HSE gives near-interfacial V_O defect with one F atom added, a-SiO2 on a-InGaZnO4, model #2 (a-InGaZnO4 side of interface 1, d = 2.3 Å) (remark: one site in one model; the defect moves or rebonds away from this site; an unsure charge correction; a lower structure may be missing; not checked against measurements) an energy gain on capture of a free F atom (positive if bound), Fermi level at the a-InGaZnO4 valence band maximum of 1.12 eV, a binding energy of F relative to a free F atom (positive if bound), Fermi level at midgap of amorphous InGaZnO4 of 2.43 eV and a detachment energy of fluorine as a free atom when the Fermi level lies at the conduction band edge of amorphous InGaZnO4 of 3.75 eV.

HSE predicts that an O vacancy with added F near the interface of amorphous Al2O3 on amorphous InGaZnO4 (0.2 Å into the amorphous InGaZnO4 from interface 1) (remark: one site in one model; not checked against measurements) has an energy required to remove the F atom to a free neutral atom at fixed defect charge +1 of 5.91 eV.